DFT (r2SCAN) predicts that the (001) facet of intermetallic AuCuIn [I4/mmm] (slab thickness = 13.6 Å) has a mean distance to the nearest neighbour of 2.700 Å, a distance between the film's outermost nuclei of 11.12 Å and a shortest distance between two atoms of 2.640 Å.